Computed values

Compound  Space group  System  Functional  Remark  Result
amorphous In-Ga-Zn oxide (In:Ga:Zn = 5:1:6)  -  In atom (with a share of the trapped electrons; neighbours O at 2.08, 2.20, 2.24 and 2.25 Å; nearest metal Zn at 2.71 Å; 2.08 Å from the defect) at an O vacancy (charge 0; the missing O was bonded to 3 In and 1 Zn; nearest metals Zn at 1.6 Å, In at 2.1 Å, In at 2.3 Å, In at 2.8 Å and In at 2.9 Å)  LAK ΔSCF on r²SCAN geometries  not checked against measurements; a learned potential made the glass  ΔBE(In 3d) relative to the In mean in the defect-free film -0.59 eV
a-In-Zn-O (cation ratio In:Zn = 2:1)  -  In atom (neighbours O at 2.03, 2.09, 2.13, 2.29 and 2.35 Å; nearest metal In at 3.13 Å; 2.31 Å from the defect) at an O vacancy (charge +2; the missing O was bonded to 3 In; nearest metals In at 2.0 Å, In at 2.3 Å, Zn at 3.3 Å, In at 3.3 Å and In at 3.6 Å)  LAK ΔSCF on r²SCAN geometries  not checked against measurements; a learned potential made the glass; the structure isn't a minimum in HSE06; includes a lasting rearrangement of the glass; without the cell's charged background, about 0.2 eV higher per unit of positive charge  ΔBE(In 3d) relative to the In mean in the defect-free film 0.17 eV
InGaZnO4 (amorphous)  -  In atom (with a share of the trapped electrons; neighbours O at 2.10, 2.28 and 2.30 Å; nearest metal Zn at 2.63 Å; 2.08 Å from the defect) at an O vacancy holding one H (charge -1; as H on metal; the missing O was bonded to 2 In and 2 Zn; nearest metals Zn at 1.8 Å, Zn at 2.0 Å, In at 2.1 Å, In at 2.6 Å and Zn at 3.8 Å)  HSE06 ΔSCF on r²SCAN geometries  not checked against measurements; a learned potential made the glass; it may ionize in a larger cell; metals trap two of the electrons, and in HSE06 such forms are almost never as stable as charge +1; without the cell's charged background, about 0.2 eV higher per unit of positive charge  ΔBE(In 3d) relative to the In mean in the defect-free film -0.78 eV
CuAu-I ordered In0.5Ga0.5As  P-4m2, tetragonal  complex of a vacancy on the As sublattice and substitutional Zn on the Ga site, In and Ga in alternate (001) planes (the real alloy is mostly random), charge 0, atom: In with 3 As at 2.69 to 2.75 Å and 1 In at 3.03 Å, 2.1 Å from the defect  PBEsol ΔSCF on r²SCAN geometries  such values missed their lab check, which had only other elements; one k-point can split like atoms by about 0.3 eV  In 3d XPS chemical shift relative to the defect-free host -0.05 eV
amorphous In-Ga-Zn-O (In:Ga:Zn = 3:1:1)  -  In atom (with a share of the trapped electrons; neighbours O at 2.09, 2.17, 2.26 and 2.31 Å; nearest metal In at 2.85 Å; 1.78 Å from the defect) at an O vacancy (charge 0; the missing O was bonded to 4 In; nearest metals In at 1.8 Å, In at 1.9 Å, In at 2.3 Å, In at 2.8 Å and Zn at 3.8 Å)  r²SCAN ΔSCF  not checked against measurements; a learned potential made the glass; the structure isn't a minimum in HSE06; includes a lasting rearrangement of the glass  ΔBE(In 3d) relative to the In mean in the defect-free film -0.08 eV
amorphous In-Ga-Zn oxide (In:Ga:Zn = 1:4:1)  -  In atom (with a share of the trapped electrons; neighbours O at 2.23, 2.33, 2.41 and 2.53 Å; nearest metal Ga at 3.05 Å; 3.9 Å from the defect) at interstitial H (charge -1; as a hydroxyl; nearest metals Ga at 2.3 Å, Ga at 2.5 Å, Ga at 2.5 Å, Ga at 2.6 Å and Ga at 2.7 Å)  HSE06 ΔSCF on r²SCAN geometries  not checked against measurements; a learned potential made the glass; it may ionize in a larger cell; metals trap two of the electrons, and in HSE06 such forms are almost never as stable as charge +1; without the cell's charged background, about 0.2 eV higher per unit of positive charge  ΔBE(In 3d) relative to the In mean in the defect-free film -0.85 eV
a-SiO2 on a-InGaZnO4  -  In atom (bonded to 5 O at 2.06 to 2.31 Å; 2.4 Å from the defect's centre; 4.5 Å into the amorphous InGaZnO4 from the interface) at C on O's site with added H (charge +7; 4.5 Å into the amorphous InGaZnO4 from the interface) in a stack  r²SCAN ΔSCF on HSE06 geometries  atoms' shifts narrowly missed their lab check; one small model of the interface; includes a wider rearrangement of the stack; an unsure alignment; atoms move off their sites  In 3d chemical shift relative to the same atom in the absence of the defect 1.10 eV
a-In-Ga-O (cation ratio In:Ga = 3:1)  -  In atom (with a share of the trapped electrons; neighbours O at 2.12, 2.26, 2.41, 2.46 and 2.53 Å; nearest metal Ga at 3.24 Å; 1.85 Å from the defect) at an O vacancy (charge 0; the missing O was bonded to 2 In and 1 Ga; nearest metals In at 1.9 Å, In at 2.1 Å, Ga at 2.1 Å, In at 3.4 Å and In at 3.5 Å)  HSE06 ΔSCF on r²SCAN geometries  not checked against measurements; a learned potential made the glass; it may ionize in a larger cell  ΔBE(In 3d) relative to the In mean in the defect-free film -0.54 eV
amorphous In-Ga-Zn-O (In:Ga:Zn = 2:1:1)  -  In atom (neighbours O at 2.15, 2.15, 2.18, 2.25 and 2.39 Å; H at 1.84 Å; nearest metal Zn at 3.22 Å; 1.84 Å from the defect) at interstitial H (charge -1; as H on metal; nearest metals In at 1.8 Å, Ga at 1.9 Å, Ga at 2.7 Å, Ga at 3.2 Å and In at 3.2 Å)  LAK ΔSCF on r²SCAN geometries  not checked against measurements; a learned potential made the glass; the structure isn't a minimum in HSE06; usually not the lowest form at this charge; includes a lasting rearrangement of the glass; without the cell's charged background, about 0.2 eV higher per unit of positive charge  ΔBE(In 3d) relative to the In mean in the defect-free film 0.01 eV
amorphous In-Ga-Zn-O (In:Ga:Zn = 1:2:1)  -  In atom (with a share of the trapped electrons; neighbours O at 2.14, 2.22, 2.27, 2.42 and 2.45 Å; nearest metal Zn at 3.02 Å; 3.4 Å from the defect) at an O vacancy holding one H (charge -1; as H on metal; the missing O was bonded to 2 In, 1 Ga and 1 Zn; nearest metals Zn at 1.9 Å, In at 2.3 Å, In at 2.3 Å, Ga at 2.5 Å and In at 3.4 Å)  LAK ΔSCF on r²SCAN geometries  not checked against measurements; a learned potential made the glass; it may ionize in a larger cell; metals trap two of the electrons, and in HSE06 such forms are almost never as stable as charge +1; without the cell's charged background, about 0.2 eV higher per unit of positive charge  ΔBE(In 3d) relative to the In mean in the defect-free film -0.86 eV
a-In-Zn-O (cation ratio In:Zn = 1:1)  -  In atom (with a share of the trapped electrons; neighbours O at 2.11, 2.11 and 2.18 Å; nearest metal Zn at 2.90 Å; 1.37 Å from the defect) at an O vacancy (charge 0; the missing O was bonded to 2 In and 2 Zn; nearest metals In at 1.4 Å, Zn at 1.7 Å, In at 2.6 Å, Zn at 2.7 Å and Zn at 3.0 Å)  r²SCAN ΔSCF  not checked against measurements; a learned potential made the glass; it may ionize in a larger cell  ΔBE(In 3d) relative to the In mean in the defect-free film -0.46 eV
a-In-Zn-O (cation ratio In:Zn = 1:3)  -  metal with a share of the trapped electrons at an O vacancy holding one H (charge -1; with two electrons trapped on metals)  LAK ΔSCF on r²SCAN geometries  not checked against measurements; a learned potential made the glass; without the cell's charged background, about 0.2 eV higher per unit of positive charge; most sites may ionize in a larger cell; some sites aren't minima in HSE06; some sites include a lasting rearrangement of the glass; most sites are probably less stable than at charge +1  In 3d core-level shift (CLS) averaged over 21 In sites and referenced to the mean In binding energy in the defect-free film -0.44 eV; lowest shift in In 3d core-electron binding energy (ΔCEBE) among 21 indium sites, measured from the indium mean in the defect-free film -0.91 eV; In 3d core-level binding energy shift relative to the In average in the defect-free film (maximum over 21 sites where the atom is In) -0.02 eV; mean In 3d core-level binding-energy shift over the 3 sites bonded to 3 O (relative to the In mean in the defect-free film) -0.28 eV; mean In 3d core-level binding-energy shift over the 11 sites bonded to 4 O (relative to the In mean in the defect-free film) -0.49 eV; mean In 3d core-level binding-energy shift over the 3 sites bonded to 5 O (relative to the In mean in the defect-free film) -0.48 eV
amorphous In-Ga-Zn-O (In:Ga:Zn = 10:1:1)  -  In atom (with a share of the trapped electrons; neighbours O at 2.19, 2.19, 2.20 and 2.24 Å; nearest metal In at 3.01 Å; 2.76 Å from the defect) at interstitial H (charge -1; as a hydroxyl; nearest metals Ga at 2.7 Å, Zn at 2.7 Å, In at 2.8 Å, In at 3.0 Å and In at 3.2 Å)  LAK ΔSCF on r²SCAN geometries  not checked against measurements; a learned potential made the glass; it may ionize in a larger cell; metals trap two of the electrons, and in HSE06 such forms are almost never as stable as charge +1; includes a lasting rearrangement of the glass; without the cell's charged background, about 0.2 eV higher per unit of positive charge  ΔBE(In 3d) relative to the In mean in the defect-free film -0.32 eV
amorphous In-Ga-Zn-O (In:Ga:Zn = 4:1:1)  -  In atom (with a share of the trapped electrons; neighbours O at 2.05, 2.12 and 2.18 Å; nearest metal In at 2.81 Å; 3.8 Å from the defect) at interstitial H (charge -1; as a hydroxyl; nearest metals In at 2.6 Å, In at 2.6 Å, In at 2.7 Å, Ga at 3.1 Å and In at 3.1 Å)  LAK ΔSCF on r²SCAN geometries  not checked against measurements; a learned potential made the glass; metals trap two of the electrons, and in HSE06 such forms are almost never as stable as charge +1; includes a lasting rearrangement of the glass; without the cell's charged background, about 0.2 eV higher per unit of positive charge  ΔBE(In 3d) relative to the In mean in the defect-free film 0.00 eV
amorphous In-Ga-Zn-O (In:Ga:Zn = 2:1:3)  -  In atom (with a share of the trapped electrons; neighbours O at 2.20, 2.22, 2.23 and 2.48 Å; nearest metal Ga at 2.67 Å; 2.86 Å from the defect) at interstitial H (charge -1; as a hydroxyl; nearest metals In at 2.5 Å, In at 2.5 Å, Zn at 2.9 Å, In at 2.9 Å and Zn at 3.0 Å)  LAK ΔSCF on r²SCAN geometries  not checked against measurements; a learned potential made the glass; metals trap two of the electrons, and in HSE06 such forms are almost never as stable as charge +1; includes a lasting rearrangement of the glass; without the cell's charged background, about 0.2 eV higher per unit of positive charge  ΔBE(In 3d) relative to the In mean in the defect-free film -0.04 eV
a-In-Zn-O (cation ratio In:Zn = 5:1)  -  In atom (neighbours O at 2.17, 2.17, 2.17, 2.18, 2.20 and 2.23 Å; nearest metal In at 3.06 Å; 3.67 Å from the defect) at an O vacancy (charge +2; the missing O was bonded to 3 In; nearest metals In at 2.3 Å, In at 2.5 Å, In at 3.0 Å, In at 3.6 Å and In at 3.7 Å)  LAK ΔSCF on r²SCAN geometries  not checked against measurements; a learned potential made the glass; includes a lasting rearrangement of the glass; without the cell's charged background, about 0.2 eV higher per unit of positive charge  ΔBE(In 3d) relative to the In mean in the defect-free film -0.13 eV
amorphous In-Ga-Zn-O (In:Ga:Zn = 3:2:1)  -  In atom (neighbours O at 2.08, 2.14, 2.22 and 2.33 Å; H at 1.76 Å; nearest metal Ga at 2.88 Å; 1.76 Å from the defect) at interstitial H (charge -1; as H on metal; nearest metals In at 1.8 Å, In at 2.2 Å, Ga at 3.0 Å, Zn at 3.6 Å and In at 3.7 Å)  r²SCAN ΔSCF  not checked against measurements; a learned potential made the glass; usually not the lowest form at this charge; includes a lasting rearrangement of the glass; without the cell's charged background, about 0.2 eV higher per unit of positive charge  ΔBE(In 3d) relative to the In mean in the defect-free film 0.37 eV
a-In-Ga-O (cation ratio In:Ga = 1:2)  -  In atom (with a share of the trapped electrons; neighbours O at 2.16, 2.20, 2.22 and 2.22 Å; nearest metal In at 2.87 Å; 2.96 Å from the defect) at an O vacancy holding one H (charge -1; as H on metal; the missing O was bonded to 1 In and 2 Ga; nearest metals Ga at 1.8 Å, In at 2.1 Å, Ga at 2.4 Å, In at 3.0 Å and Ga at 3.6 Å)  HSE06 ΔSCF on r²SCAN geometries  not checked against measurements; a learned potential made the glass; it may ionize in a larger cell; metals trap two of the electrons, and in HSE06 such forms are almost never as stable as charge +1; without the cell's charged background, about 0.2 eV higher per unit of positive charge  ΔBE(In 3d) relative to the In mean in the defect-free film -0.55 eV
a-HfO2 on a-In2O3  -  In atom (bonded to 5 O at 2.08 to 2.21 Å and 1 N at 2.27 Å; bonded to the added N; 3.4 Å into the amorphous In2O3 from the interface) at an O vacancy with added N (charge +5; 1.6 Å into the amorphous In2O3 from the interface) in a stack  PBEsol ΔSCF on HSE06 geometries  atoms' shifts narrowly missed their lab check; one small model of the interface; includes a wider rearrangement of the stack; atoms move off their sites  indium 3d binding energy minus its average over the interior of the amorphous In2O3 lacking the defect 0.29 eV; initial-state contribution to the In 3d core-level shift relative to the mean line position inside defect-free amorphous In2O3 0.31 eV; final-state shift ΔEFS(In 3d) vs. the mean line inside a-In2O3 without the defect -0.02 eV
a-In-Ga-O (cation ratio In:Ga = 2:1)  -  In atom (neighbours O at 2.06, 2.11, 2.17 and 2.24 Å; H at 1.88 Å; nearest metal Ga at 3.22 Å; 1.88 Å from the defect) at an O vacancy holding two H (charge 0; as two H on metals; the missing O was bonded to 4 In; nearest metals In at 2.2 Å, In at 2.2 Å, In at 2.3 Å, In at 2.4 Å and Ga at 3.7 Å)  r²SCAN ΔSCF  not checked against measurements; a learned potential made the glass  ΔBE(In 3d) relative to the In mean in the defect-free film -0.16 eV
a-In-Zn-O (cation ratio In:Zn = 1:5)  -  metal with a share of the trapped electrons at an O vacancy (charge 0)  LAK ΔSCF on r²SCAN geometries  not checked against measurements; a learned potential made the glass; some sites may ionize in a larger cell; some sites include a lasting rearrangement of the glass  In 3d core-level shift (CLS) averaged over 11 In sites and referenced to the mean In binding energy in the defect-free film -0.29 eV; lowest shift in In 3d core-electron binding energy (ΔCEBE) among 11 indium sites, measured from the indium mean in the defect-free film -1.03 eV; In 3d core-level binding energy shift relative to the In average in the defect-free film (maximum over 11 sites where the atom is In) 0.05 eV; 1σ of the In 3d CLS (N = 11 sites with In as that atom) 0.30 eV; mean In 3d core-level binding-energy shift over the 5 sites bonded to 3 O (relative to the In mean in the defect-free film) -0.15 eV; mean In 3d core-level binding-energy shift over the 5 sites bonded to 4 O (relative to the In mean in the defect-free film) -0.42 eV
amorphous-Al2O3/bixbyite-In2O3(001) stack  -  In atom (bonded to 5 O at 2.08 to 2.26 Å; 2.7 Å from the defect's centre; 0.8 Å into the bixbyite In2O3 from the interface) at an O vacancy with added F (charge +1; 1.4 Å into the amorphous Al2O3 from the interface) in a stack  PBEsol ΔSCF on HSE06 geometries  atoms' shifts narrowly missed their lab check; one small model of the interface  core-level In 3d binding-energy shift (relative to the mean line inside the bixbyite In2O3 without the defect) 0.71 eV; initial-state part of the In 3d shift (relative to the mean line inside the bixbyite In2O3 without the defect) 0.60 eV; final-state (screening) part of the In 3d shift (relative to the mean line inside the bixbyite In2O3 without the defect) 0.11 eV
GaN  -  complex of substitutional Mg on the Ga site and substitutional In on the Ga site, charge -1, atom: In with 4 N at 2.08 to 2.13 Å, part of the defect  HSE06 ΔSCF on r²SCAN geometries  such values missed their lab check, which had only other elements  In 3d core-level binding energy shift relative to substitutional In on the Ga site in charge state 0 -0.48 eV
amorphous In-Ga-Zn-O (In:Ga:Zn = 2:3:1)  -  In atom (neighbours O at 2.04, 2.07, 2.11 and 2.21 Å; H at 1.85 Å; nearest metal Ga at 3.16 Å; 1.85 Å from the defect) at an O vacancy holding two H (charge 0; as two H on metals; the missing O was bonded to 1 In and 2 Ga; nearest metals Ga at 2.0 Å, In at 2.1 Å, Ga at 2.5 Å, In at 3.0 Å and Ga at 3.4 Å)  LAK ΔSCF on r²SCAN geometries  not checked against measurements; a learned potential made the glass  ΔBE(In 3d) relative to the In mean in the defect-free film -0.23 eV